| compound | symmetry | case | theory | result |
|---|---|---|---|---|
| Nb-Ta-Ti-Mo compound Nb3TaTiMo2 | R3m | 1/1 superlattice | DFT-PBEsol | mean atomic volume 17 Å³ per atom |
| Mn-Pd-Pt-Ni compound MnPd2Pt2Ni3 | I4mm | 1/1 superlattice | PET-OMat-S (machine-learned potential) | ΔH_f -0.1 eV per atom |
| Gd2SbO2 | I4/mmm | - | optB88-vdW+U | net magnetic moment μ 2.8 Bohr magnetons per atom |
| americium oxychloride | P4/nmm | - | LDA+U | net magnetic moment μ 2.0 Bohr magnetons per atom |